DFT results

Compound  Space group  Method  Remark  Highest zone-center phonon frequency [cm-1]
FeIr7  Fm-3m  r²SCAN  not the ground state; without LO-TO splitting  212
Co4GdMn  F-43m  r²SCAN  not the ground state; without LO-TO splitting  305